Compound; Space group; System; Functional; Remark; Result; expt.
GeTaCSn; P3m1; -; DFT (PBEsol); -; "density of states N(E) averaged over approximately E_F ± 0.2 eV 0.501 states/eV per atom; average Fermi velocity 4.440 10⁵ m/s"; -
AuH4CoO4; P-1, triclinic; -; rVV10; doubtful; "density of states N(E) averaged over approximately E_F ± 0.2 eV 0.246 states/eV per atom; spin polarisation of the electronic states near the Fermi level -48.98 %"; -
HfSi3C2Ge2; P3m1; -; SCAN; -; density of states N(E) averaged over approximately E_F ± 0.2 eV 0.276 states/eV per atom; -
VNbC2; P4/mmm; -; revTPSS; -; "density of states N(E) averaged over approximately E_F ± 0.2 eV 0.503 states/eV per atom; average Fermi velocity 5.181 10⁵ m/s"; -
Ga2NP; P-6m2, hexagonal; -; optB88-vdW; doubtful; density of states N(E) averaged over approximately E_F ± 0.2 eV 0.133 states/eV per atom; -
Ge7C; P-43m, cubic; +1.5% biaxial strain in the (001) plane; AM05; -; density of states N(E) averaged over approximately E_F ± 0.2 eV 0.090 states/eV per atom; -
Nb2TaZrN4; P-6m2, hexagonal; +1.5% uniaxial strain along [0001]; rev-vdW-DF2; -; "density of states N(E) averaged over approximately E_F ± 0.2 eV 0.224 states/eV per atom; energy relative to the unstrained structure 4.263 meV atom⁻¹; uniaxial stress σ (positive in tension) 8.161 GPa"; -
InMn3Ti3Sb; Amm2, orthorhombic; -; DFT (PBEsol); doubtful; "density of states N(E) averaged over approximately E_F ± 0.2 eV 0.867 states/eV per atom; spin polarisation of the electronic states near the Fermi level -14.93 %; highest spin magnetic moment among all atomic sites 2.432 μB"; -
Hf2MgCaP4; P4/mmm, tetragonal; -; DFT-LDA; doubtful; density of states N(E) averaged over approximately E_F ± 0.2 eV 0.236 states/eV per atom; -
FeMnSr2O6; P4/mmm, tetragonal; +1.5% biaxial strain in the (001) plane, other dimensions held; DFT (PBE); doubtful; "density of states N(E) averaged over approximately E_F ± 0.2 eV 0.142 states/eV per atom; spin polarisation of the electronic states near the Fermi level 31.90 %"; -
VFeN2Cl2; P-6m2, hexagonal; -; rev-vdW-DF2; -; "density of states N(E) averaged over approximately E_F ± 0.2 eV 0.444 states/eV per atom; spin polarisation of the electronic states near the Fermi level 17.61 %; highest spin magnetic moment among all atomic sites 3.401 μB"; -
WHfSi; F-43m, cubic; -; WC; -; "density of states N(E) averaged over approximately E_F ± 0.2 eV 0.879 states/eV per atom; average Fermi velocity 2.166 10⁵ m/s"; -
ZnPdMg2; P4/mmm, tetragonal; -3% uniaxial strain along [110], other dimensions held; DFT (r2SCAN); -; density of states N(E) averaged over approximately E_F ± 0.2 eV 0.282 states/eV per atom; -
AlAg; P-6m2, hexagonal; +0.8% biaxial strain in the (0001) plane; r²SCAN+D3(BJ); -; "density of states N(E) averaged over approximately E_F ± 0.2 eV 0.220 states/eV per atom; average Fermi velocity 10.07 10⁵ m/s; energy relative to the unstrained structure 0.985 meV atom⁻¹; mean in-plane stress σ_∥ (positive = tensile) 1.586 GPa"; -
Zn3Mn; P63/mmc, hexagonal; +2% uniaxial strain along [1-100]; DFT (PBEsol); -; "density of states N(E) averaged over approximately E_F ± 0.2 eV 0.427 states/eV per atom; spin polarisation of the electronic states near the Fermi level -19.70 %; highest spin magnetic moment among all atomic sites 3.038 μB; energy relative to the unstrained structure 1.729 meV atom⁻¹; uniaxial stress σ (positive in tension) 2.223 GPa"; unstrained Zn3Mn (α): ordered moment = 2.5 μB (for Mn, neutron diffraction)
CdZr2; I4/mmm, tetragonal; -; DFT (PBEsol); -; "density of states N(E) averaged over approximately E_F ± 0.2 eV 0.789 states/eV per atom; average Fermi velocity 3.600 10⁵ m/s; polarization-averaged intraband plasma energy 4.295 eV; bare in-plane plasma frequency ω_p,ab 4.328 eV; Drude plasma energy ħω_p along the c axis 4.227 eV; product of resistivity and electron mean free path, averaged over directions 13.09 10⁻¹⁶ Ω m²"; -
NiFeSbI; P3m1, trigonal; on the lattice of FeNiSbBr; DFT (PBE); -; "density of states N(E) averaged over approximately E_F ± 0.2 eV 0.989 states/eV per atom; average Fermi velocity 2.254 10⁵ m/s; spin polarisation of the electronic states near the Fermi level -40.78 %; highest spin magnetic moment among all atomic sites 1.208 μB"; -
TaWNbP3; Cm; -; LAK; -; density of states N(E) averaged over approximately E_F ± 0.2 eV 0.346 states/eV per atom; -
MgPbSe2; P-6m2, hexagonal; -; DFT-LDA; doubtful; density of states N(E) averaged over approximately E_F ± 0.2 eV 0.315 states/eV per atom; -
PtMoTi2Si4; Pm, monoclinic; -; DFT (PBEsol); -; density of states N(E) averaged over approximately E_F ± 0.2 eV 0.463 states/eV per atom; -
CdHg2; I4/mmm, tetragonal; -; DFT (r2SCAN); -; "density of states N(E) averaged over approximately E_F ± 0.2 eV 0.289 states/eV per atom; average Fermi velocity 11.03 10⁵ m/s"; -
GaPdLi2; F-43m, cubic; -; SCAN; -; "density of states N(E) averaged over approximately E_F ± 0.2 eV 0.339 states/eV per atom; average Fermi velocity 9.088 10⁵ m/s"; -
Hf4CN2; I-4m2; -; DFT (PBE); -; density of states N(E) averaged over approximately E_F ± 0.2 eV 0.558 states/eV per atom; -
distrontium rhodate (Sr2RhO4); I4/mmm, tetragonal; at 3 GPa; DFT (r2SCAN); -; "density of states N(E) averaged over approximately E_F ± 0.2 eV 0.303 states/eV per atom; spin polarisation of the electronic states near the Fermi level -86.87 %; highest spin magnetic moment among all atomic sites 0.705 μB"; -
Al6CuNi; P-6m2, hexagonal; at 12 GPa; DFT-LDA; -; density of states N(E) averaged over approximately E_F ± 0.2 eV 0.453 states/eV per atom; -
MnP-type FeP; Pnma; -1.5% biaxial strain in the (001) plane; DFT (PBE); doubtful; "density of states N(E) averaged over approximately E_F ± 0.2 eV 0.215 states/eV per atom; energy relative to the unstrained structure 6.545 meV atom⁻¹"; -
CrWNb2N4; Amm2, orthorhombic; -2% biaxial strain in the (001) plane; DFT (PBEsol); -; "density of states N(E) averaged over approximately E_F ± 0.2 eV 0.381 states/eV per atom; spin polarisation of the electronic states near the Fermi level 36.97 %; highest spin magnetic moment among all atomic sites 1.178 μB; energy relative to the unstrained structure 19.79 meV atom⁻¹; mean in-plane stress σ_∥ (positive = tensile) -16.11 GPa"; -
YNi2Si2; I4/mmm; +1.5% biaxial strain in the (001) plane; DFT (PBEsol); -; "density of states N(E) averaged over approximately E_F ± 0.2 eV 0.575 states/eV per atom; energy relative to the unstrained structure 4.558 meV atom⁻¹; mean in-plane stress σ_∥ (positive = tensile) 3.315 GPa"; -
orthorhombic PtSi; Pnma; -2% biaxial strain in the (001) plane; WC; -; density of states N(E) averaged over approximately E_F ± 0.2 eV 0.246 states/eV per atom; -
GaCd; Pnma, orthorhombic; -; DFT (r2SCAN); -; density of states N(E) averaged over approximately E_F ± 0.2 eV 0.335 states/eV per atom; -
PtNiGeSi; Pmc21; +2.25% shear strain between [001] and [100]; DFT (PBE); -; density of states N(E) averaged over approximately E_F ± 0.2 eV 0.254 states/eV per atom; -
Ni2GeSi; Pmn21, orthorhombic; on the lattice of Pd2GeSi; DFT (PBEsol); doubtful; density of states N(E) averaged over approximately E_F ± 0.2 eV 0.385 states/eV per atom; -